First-principles data

LiCaVO₄ in Cc; r2SCAN+rVV10; E_f -2.90 eV/atom
Na11HgMo4F22 in P1; r2SCAN+U; E_f -2.79 eV/atom
KCd₂Zn₂Sb₃ in P6₃/mmc; r2SCAN+rVV10; E_f -0.21 eV/atom
Gd2Au2Sn in P42/mnm; r²SCAN; E_f -0.86 eV/atom
YCuGeS₃ in Cmcm; HSE06; E_f -1.02 eV/atom
chalcopyrite copper aluminum diselenide; r2SCAN+rVV10; E_f -0.74 eV/atom
(PCl₄)(Cl₂)(Br₃) in P1; r2SCAN+D4; E_f -0.48 eV/atom
CeFe2GeC in Cmcm; r²SCAN; E_f -0.33 eV/atom